Calculated properties

compound; symmetry; case; theory; remark; result; observed
Ba₂N; R-3m; (10-11) surface, 16.8 Å thin film; GGA-PBEsol; -; work function 2.1 eV; -
SnSi₃; I-42d; -; LAK; doubtful: it includes the strain energy of another functional's geometry; energy of formation 0.7 eV/atom; -
NbTaC₂; C2/m; (010) surface, 14.2 Å thin film; GGA-PBE; -; work function 4.0 eV; -
α-SnSe; -; two-dimensional structure, 2 ML; rev-vdW-DF2; -; mean electron mass 0.14 m_e; -
SnGeSeTe; Pmc21; sheet, 3 layers; GLLB-SC; -; calculated smallest direct gap 1.335 eV; -
P-AuBr; -; two-dimensional structure, 3 ML; r2SCAN+D3(BJ); -; calculated band gap 2.0 eV; -
TaNbAsP; Imm2; (010) surface, 5.1 Å film; GGA-PBE; -; density of states within about 0.2 eV of the Fermi level 0.898 states/eV per atom; -
tetragonal rutile VO₂; -; neutral oxygen self-interstitial (Oᵢ), 24 atoms/cell; GGA-PBEsol; -; "density of states within about 0.4 eV of the Fermi level 0.512 states/eV per atom; spin polarisation near the Fermi level 68.22 %; net spin moment of the cell 7.814 μB; largest spin moment on one atom 0.827 μB"; -
galena (PbS); -; (001) surface, 14.8 Å thin film; TPSS; -; ionization energy 4.2 eV; PbS (Fm-3m): ionisation energy = 5 eV (photoemission threshold)
YLaO₂I₂; Imma; two-dimensional structure, 1-layer; PBE+D3(BJ); -; ionization energy 6.3 eV; -
Ti₅HfN₆; P-1; substitutional bismuth on the titanium site (Bi_{Ti}) (site 1 of 3), 1 out of 15; r2SCAN meta-GGA; -; density of states within about 0.4 eV of the Fermi level 0.395 states/eV per atom; -
LiSbO3; R-3; -; r2SCAN meta-GGA; -; calculated band gap 3.8 eV; -
Sc₂InN₃; Immm; (010) surface, 4.5 Å thin film; DFT-LDA; -; surface energy 1.2 J/m2; -
1T-HfS₂; P-3m1; two-dimensional structure, 1-layer; r2SCAN+D3(BJ); -; mean electron mass 0.45 m_e; -
Ta₂AsP; Imm2; substitutional zirconium on the tantalum site (Zr_{Ta}) (next to 2 As and 4 P), 1 out of 18; GGA-PBE; -; "lattice constant a 3.387 Å; lattice constant b 3.425 Å; lattice constant c 11.63 Å; mean distance from the doped site to its 6 nearest neighbours 2.631 Å; change in volume per atom 0.830 %"; -
SnGe₄Si; P3m1; substitutional antimony on the tin site (Sb_{Sn}), 1 out of 4; GGA-PBEsol; -; "lattice constant a 4.099 Å; lattice constant c 10.07 Å; mean distance from the doped site to its 4 nearest neighbours 2.642 Å; change in volume per atom 0.709 %"; -
tetragonal WSi2; I4/mmm; neutral O interstitial, under +1% of biaxial strain in the (001) plane, 27-atom cell, W-rich; GGA-PBE; -; defect formation energy 1.6 eV; -
PbI2; P63mc; sheet, 3 layers; PBE+D3(BJ); -; ionization energy 6.2 eV; -
rock-salt ZnO; Fm-3m; (001) surface, 17.1 Å film; GGA-PBEsol; -; "mean distance to the nearest neighbour 2.130 Å; distance between the film's outermost nuclei 15.00 Å; shortest distance between two atoms 2.109 Å"; -
ScYN₂; P4/mmm; (110) surface, 4.7 Å thin film; AM05; doubtful: it includes the strain energy of another functional's geometry; surface energy 1.0 J/m2; -
Cd₂Zn₂Se₂STe; Pmm2; -; GGA-PBE; -; mean electron mass 0.08 m_e; -
CsAuO; Cmcm; -; HSE06@PBE; -; calculated band gap 2.5 eV; -
PtSn₃Se₈; C2/m; -; rev-vdW-DF2; -; "lattice constant a 11.84 Å; lattice constant b 7.682 Å; lattice constant c 8.857 Å; density 6.497 g/cm³; mean distance to the nearest neighbour 2.625 Å; β of the conventional cell 131.3 °"; -
CaF₂; Fm-3m; (111) surface, 12.6 Å thin film; GGA-PBEsol; doubtful: it includes the strain energy of another functional's geometry; surface energy 0.4 J/m2; surface energy = 0.45 J/m² (fluorite, single crystal, (111) face, cleavage)
Hf₂AlRbS₅O; Amm2; -; DFT-LDA; -; hole mass (harmonic mean over directions) 0.783 m_e; -
Na3LiNb4O12; C2; -; r2SCAN meta-GGA; -; "density 3.938 g/cm³; mean distance to the nearest neighbour 1.973 Å; lattice constant a 5.555 Å; lattice constant b 9.019 Å; lattice constant c 10.77 Å; β of the conventional cell 90.91 °"; -
GeSb₂Te₄; R3m; -; HSE06 hybrid DFT; -; calculated band gap 0.4 eV; -
BeZn2SSe2; P3m1; (11-20) surface, 7.6 Å film; HSE06 hybrid DFT; -; calculated smallest direct gap 3.587 eV; -
CdMg₃; -; slab model of the (10-11) surface, approximately 7 Å thick, with Ag on the outermost Cd sites; GGA-PBEsol; doubtful: the k-mesh, or the interpolation on it, may be too coarse; density of states within about 0.2 eV of the Fermi level 0.496 states/eV per atom; -
B27 TiSi; -; neutral boron interstitial (Bᵢ), 32 atoms/cell; GGA-PBE; -; density of states within about 0.4 eV of the Fermi level 0.441 states/eV per atom; -
SrH₂; Fm-3m; (111) surface, 13.5 Å thin film; GGA-PBEsol; -; electron affinity 2.8 eV; -
ZnTe; -; slab model of the (10-10) surface, approximately 7 Å thick, with Se on the outermost Te sites; AM05; -; ionization energy 5.7 eV; -